Calculated properties

As measured, bulk Ga2O3 (β, monoclinic, C2/m) has a smallest direct gap of 4.76 eV. Calculations on the (100) surface plane of monoclinic Ga$_2$O$_3$ (6.0 Å thick layer) with HSE06@PBE yield a calculated smallest direct gap of 3.987 eV.